DFT results

Task: estimate the HSE result for NbS (P-6m2) (-2% biaxial strain in the (10-10) plane).
Answer: computed E_gap 0.0 eV

Task: estimate the r²SCAN result for CaCo2Ge2 (No. 139) (on the lattice of CaCo2Sn2).
Answer: spin polarisation near the Fermi level -14.21 % and maximum spin magnetic moment on a single atom 0.774 Bohr magnetons

Q: What does GGA-PBEsol give for CdHgZn2Te4 (No. 8)?
A: The enthalpy of formation is -0.3 eV atom⁻¹.

Task: estimate the GGA-PBEsol result for orthorhombic calcium titanium oxide (remark: without LO-TO splitting).
Answer: top zone-centre optical mode 792 cm^-1

Q: What does DD-RSH-CAM give for InGaWO6 (No. 163)?
A: The computed Eg^dir is 5.079 eV.

Task: estimate the PBEsol+DMFT result for Hf2FeIr3 (No. 65).
Answer: max. long-lived d moment (PM state) 2.307 Bohr magnetons and maximum equal-time d-shell moment 2.595 Bohr magnetons

Q: What does GGA-PBEsol give for Ru4Rh3Co (No. 6) (+0.8% biaxial strain in the (001) plane)?
A: The lattice parameter a is 4.667 angstrom, the lattice parameter b is 2.694 angstrom, the unit-cell parameter c is 8.412 angstrom, the D_calc is 12.12 g/cm³, the mean nearest-neighbour distance is 2.592 angstrom and the smallest first-neighbour distance of cobalt is 2.568 angstrom.

Task: estimate the PET-OMat-S (machine-learned potential) result for Nb2CrFe3 (P63/mmc) (-1.2% uniaxial strain along [0001]).
Answer: strain energy Es 1.217 meV atom⁻¹ and uniaxial tensile stress (negative in compression) -2.549 GPa